First-principles data

PET-OMat-S+D3(BJ) (machine-learned potential) gives CdPbI₄ [#12] a wavenumber of the lowest-lying optical phonon at the Brillouin zone centre (negative if imaginary) of 31.91 cm⁻¹.
SevenNet-0 (machine-learned potential) predicts that Ti4Co3 [P63/m] has a wavenumber of the lowest-lying optical phonon at the Brillouin zone centre (negative if imaginary) of 82.80 cm⁻¹.
rVV10 gives Hf2ZrSnS8 [C2/m] a wavenumber of the lowest-lying optical phonon at the Brillouin zone centre (negative if imaginary) of 41.98 cm⁻¹.
PBEsol gives AgBaSbSe₃ [#11] a wavenumber of the lowest-lying optical phonon at the Brillouin zone centre (negative if imaginary) of 32.09 cm⁻¹.
PBEsol gives IrSc₂Mg [#123] a wavenumber of the lowest-lying optical phonon at the Brillouin zone centre (negative if imaginary) of 119.6 cm⁻¹.
PBEsol predicts that BiInAu [#156] has a wavenumber of the lowest-lying optical phonon at the Brillouin zone centre (negative if imaginary) of 27.78 cm⁻¹.
PET-OMat-S (machine-learned potential) predicts that Ir₂Hf₂Ca [#139] has a wavenumber of the lowest-lying optical phonon at the Brillouin zone centre (negative if imaginary) of 105.4 cm⁻¹.
MACE-MPA-0 (machine-learned potential) gives NiPt₂CoFe₄ [#99] a wavenumber of the lowest-lying optical phonon at the Brillouin zone centre (negative if imaginary) of 61.04 cm⁻¹.
EAM (force field) predicts that Ag3Cu [R-3m] has a wavenumber of the lowest-lying optical phonon at the Brillouin zone centre (negative if imaginary) of 29.48 cm⁻¹.
PET-MAD-S 1.6 (machine-learned potential) predicts that Zr₄HfC₄ [#87] has a wavenumber of the lowest-lying optical phonon at the Brillouin zone centre (negative if imaginary) of 122.2 cm⁻¹.
rigid-ion Morse (force field) gives Ti2SnO6 [P-31m] a wavenumber of the lowest-lying optical phonon at the Brillouin zone centre (negative if imaginary) of 200.1 cm⁻¹.
PBEsol gives InAgLaMg [#216] a wavenumber of the lowest-lying optical phonon at the Brillouin zone centre (negative if imaginary) of 76.49 cm⁻¹.